First-principles data

At the PBE0@PBE level, In2SeS (P-6m2) (+2% (0001) biaxial strain) shows a theoretical direct band gap of 1.528 eV.
At the GGA-PBE level, EuTa2O6 (P4/mmm) shows a D(E) averaged from about 0.2 eV below to about 0.2 eV above EF of 0.473 states/eV per atom, a spin polarisation in the vicinity of the Fermi level of 77.49 % and a maximum atom-resolved spin moment of 6.487 μB.